Computed values

At the DFT-PBEsol level, Mg2GeN2 (P42/mbc) shows an incompressibility of 109 GPa.